M-phase (P21/c) HfO$_{2}$ ($\bar{1}$01) film with 5 layers of metal ions and vacuum on both sides, clean surface / HSE06 on r²SCAN+rVV10 geometries (remark: not checked against measurements; the k-mesh can miss a band edge) / ionisation energy (mean of both faces): 7.58 eV / electron affinity (mean of both faces): 2.07 eV / computed band gap (counting any surface states): 5.51 eV
slab model of the orthorhombic Pca21 ZrO$_{2}$ (110) surface (free-standing, 8 cation layers), c as the polar axis, 1 O removed from each side per 37 Å² cell, 2 F added for every O removed / r²SCAN+rVV10 (remark: the same calculation in HSE06 missed its lab check; the k-mesh can miss a band edge) / ionisation energy (from the bulk band edge, mean of both faces): 8.22 eV
a free-standing (001) film of 6 cation layers cut from polar orthorhombic (Pca21) Hf0.5Zr0.5O2, polar axis c, Hf and Zr in alternate planes, 1×2 cell, with 1 × (F⁻ added on the positive face and O replaced by F on the negative face) per 53 Å² cell / HSE06 on r²SCAN+rVV10 geometries (remark: not checked against measurements; the k-mesh can miss a band edge) / ionisation energy (polarization's positive face): 8.44 eV / ionisation energy (polarization's negative face): 8.50 eV / electron affinity (polarization's positive face): 3.80 eV / electron affinity (polarization's negative face): 3.87 eV / computed band gap (counting any surface states): 4.64 eV